First-principles data

Calculations on Ba3SnO in Imma with r2SCAN with spin–orbit coupling (remark: The undoped crystal's own electrons and holes change the coefficient by 10 μV/K or more up to 10¹⁹ per cm³ at 300 K, up to 10²⁰ at 600 K and up to 10²⁰ at 900 K, and the second set's often at heavier doping and lower temperature too. Those values hang on the gap, and on giving electrons and holes the same relaxation time. r2SCAN usually makes a gap too narrow. HSE06 gives these bands a gap of 0.02 eV) yield a undoped conductivity over relaxation time (c, 300 K) of 1.9 ×10¹⁸ per Ω m s, a undoped conductivity over relaxation time (c, 600 K) of 4.8 ×10¹⁸ per Ω m s and a undoped conductivity over relaxation time (c, 900 K) of 8.0 ×10¹⁸ per Ω m s.

Calculations on Li4UO5 in I4/m with r2SCAN yield a vibrational free energy (50 K) of 62 meV/atom, a vibrational free energy (100 K) of 61 meV/atom, a vibrational free energy (200 K) of 53 meV/atom, a vibrational free energy (298 K) of 37 meV/atom, a vibrational free energy (600 K) of -49 meV/atom and a vibrational free energy (1000 K) of -220 meV/atom.